DFT results

| Compound | Space group | Case | Functional | Result | lab value |
|---|---|---|---|---|---|
| monoclinic In2Ga2NSb3 | C2, monoclinic | - | DFT-r2SCAN | cell length a 12.87 Å; unit-cell parameter b 6.002 Å; unit-cell parameter c 5.988 Å | - |
| tetragonal SrCoNiP2 | I-4m2, tetragonal | - | DFT-PBEsol | cell length a 3.798 Å; unit-cell parameter c 11.13 Å; crystallographic density D_x 5.526 g/cm^3; average nearest-neighbor distance 2.397 Å; minimum interatomic distance 2.206 Å | - |
| monoclinic As2Se3 | C2/m, monoclinic | vanadium dopant on an As site (3-fold site), 1 of 12 replaced | r²SCAN+rVV10 | cell length a 13.62 Å; unit-cell parameter b 3.727 Å; unit-cell parameter c 9.525 Å; ⟨d⟩ from the doped site to its 3 NNs 2.498 Å; per-atom volume change ΔV/V_0 -0.449 % | - |
| Nb2MnPd | P4/mmm | Pt substituting for Pd, 1 in 8 | DFT-r2SCAN | cell length a 2.909 Å; unit-cell parameter c 7.245 Å; ⟨d⟩ from the doped site to its 12 NNs 2.889 Å; per-atom volume change ΔV/V_0 0.010 % | - |
| Mg2Cd3STe4 | Cm | - | DFT-r2SCAN | cell length a 7.761 Å; unit-cell parameter b 22.60 Å; unit-cell parameter c 4.515 Å | - |
| rhombohedral YOCl | R-3m, rhombohedral | - | r²SCAN+D3(BJ) | cell length a 3.784 Å; unit-cell parameter c 27.92 Å | a = 3.776, c = 27.95 Å (trigonal, YOF type, single crystal) |
| trigonal Zr5Te6 | P-3m1, trigonal | Bi_{Zr} center (site 2 of 4), 1 of 15 replaced | DFT-r2SCAN | cell length a 11.98 Å; unit-cell parameter c 7.158 Å; ⟨d⟩ from the doped site to its 6 NNs 3.071 Å; per-atom volume change ΔV/V_0 2.783 % | - |
| trigonal ZrMoSe3Te | P3m1, trigonal | S_{Se} center (site 3 of 3), 1 of 12 replaced | r²SCAN+rVV10 | cell length a 3.512 Å; unit-cell parameter c 13.43 Å; ⟨d⟩ from the doped site to its 3 NNs 2.502 Å; per-atom volume change ΔV/V_0 -0.582 % | - |